Calculated properties

## AcGe2IrRu (I-4m2, No. 119)
DFT (r2SCAN) results
density of states at the Fermi level: 0.44 per eV per atom

## La2Pd3AgAs4 (P-4m2)
DFT (r2SCAN) results
density of states at the Fermi level: 0.33 per eV per atom

## Ba2MnPt3Sn4 (P-4m2, No. 115)
DFT (r2SCAN) results
density of states at the Fermi level: 0.45 per eV per atom

## AlCa2Ge3Zn4 (P-4m2, No. 115)
DFT (r2SCAN) results
density of states at the Fermi level: 0.19 per eV per atom